Simulation summary

Q: What does PET-OMat-S (machine-learned potential) give for InGaPAs (space group R3m, rhombohedral) (-1% (0001) biaxial strain)?
A: The E<sub>strain</sub> is 2.080 meV per atom and the avg. in-plane stress (+ = tension) is -1.350 GPa.

Q: What does r²SCAN give for GeSi<sub>3</sub> (space group P-4m2, tetragonal) (+1.5% (100) biaxial strain)?
A: The E<sub>strain</sub> is 5.997 meV per atom and the avg. in-plane stress (+ = tension) is 3.066 GPa.